Computed values

r²SCAN+rVV10 predicts that the reaction [C4H7O2]* + MoO2Cl2 → Cl* + [C4H7O2]MoO2Cl at a full inhibitor layer of butanoic acid (bound by nPrCOOH + OH* → C4H7O2* + H2O; 3.4 per nm²) on a-SiO₂ (4.1 OH/nm²) (slab cell with a surface area of 1.45 nm²) (remark: one patch of a glass that a learned potential made; the slab has a lower form) has a Bader net atomic charge of the reacting Si at the saddle point of 3.23 e, a Bader net atomic charge of the reacting O at the saddle point of -1.27 e, a Bader net atomic charge of the reacting Mo at the saddle point of 2.56 e and a Bader net atomic charge of the reacting Cl at the saddle point of -0.67 e.